Crystal; Space group; Case; Method; Remark; Result
Bi2MgSe4; R-3m; negative charge carriers (e⁻); r²SCAN with spin–orbit coupling; The undoped crystal's own electrons and holes change the coefficient by 10 μV/K or more up to 10¹⁸ per cm³ at 600 K and up to 10¹⁹ at 900 K, and the second set's often at heavier doping and lower temperature too. Those values hang on the gap, and on giving electrons and holes the same relaxation time. r2SCAN usually makes a gap too narrow. HSE06 gives these bands a gap of 0.51 eV; "S (900 K, doping 1e+18 cm⁻³) -156 uV/K; S (900 K, doping 1e+19 cm⁻³) -245 uV/K; S (900 K, doping 1e+20 cm⁻³) -123 uV/K"
half-Heusler ZrNiGe; F-43m; -; r2SCAN meta-GGA; -; "rms vibrational amplitude of zirconium along a single axis at T = 298 K 0.061 angstrom; rms vibrational amplitude of nickel along a single axis at T = 298 K 0.066 angstrom; rms vibrational amplitude of germanium along a single axis at T = 298 K 0.065 angstrom"
GdBiO3; R-3; -; r2SCAN meta-GGA; -; "ω_max 598 cm-1; frequency of the uppermost LO branch as q → 0 598 cm-1; average phonon frequency 256 cm-1; Debye temperature θ_D from the average phonon frequency 491 K; largest gap in the phonon spectrum 0 cm-1; phonon zero-point energy E_ZP 47.6 meV atom⁻¹"
HoNiC2; Amm2; -; r2SCAN meta-GGA; -; "mean force-constant self-term for Ho 150 N/m; mean force-constant self-term for Ni 239 N/m; mean force-constant self-term for C 343 N/m"
Na2Cu2TeO6; C2/m; at 300 K; r2SCAN meta-GGA; -; "median group velocity of heat-carrying phonons along the direction of highest thermal conductivity 3.1 km s⁻¹; κ-weighted median phonon lifetime for transport along the most conductive direction 7.6 ps"
Hg2PdF8; C2/m; -; r2SCAN meta-GGA; -; E_form -1.55 eV per atom
SrBiCuSe3; P21/m; negative charge carriers (e⁻); HSE06 with spin–orbit coupling; -; "S (300 K, doping 1e+18 cm⁻³) -475 uV/K; S (300 K, doping 1e+19 cm⁻³) -277 uV/K; S (300 K, doping 1e+20 cm⁻³) -88 uV/K; S (300 K, doping 1e+21 cm⁻³) -14 uV/K"
SrO3; Aea2; holes; HSE06 with spin–orbit coupling; -; "S (900 K, doping 1e+18 cm⁻³) 737 uV/K; S (900 K, doping 1e+19 cm⁻³) 539 uV/K; S (900 K, doping 1e+20 cm⁻³) 342 uV/K; S (900 K, doping 1e+21 cm⁻³) 160 uV/K"